Task: estimate the r2SCAN+rVV10 result for the reaction Nb-O + HCl → Nb-Cl + H-O of one molecule with one Nb-O bond in Nb2O5 in the amorphous state (reacted configuration for one typical 1.94 Å bond, starting first shell of attacked Nb: 7 O, of departing O: 2 Nb, starting angle at O 166°) (remark: a learned potential made the glass; other bonds change too; the molecule falls apart with no barrier; the attacked bond doesn't fully break).
Answer: leaving-group distance d(Nb–O_lg) at the attacked Nb 2.15 Å, distance between the attacked Nb and the Cl of the molecule 2.63 Å, r(Cl_mol···H_transferred) 3.22 Å and distance between the leaving-group oxygen and the transferring hydrogen 1.00 Å